First-principles data

1. TaOsAgO6 (P312): r2SCAN (remark: doubtful) mean distance from the Os site to its 6 nearest neighbours 1.949 Å
2. OsAsP (P2/m): HSE06 mean distance from the Os site to its 6 nearest neighbours 2.416 Å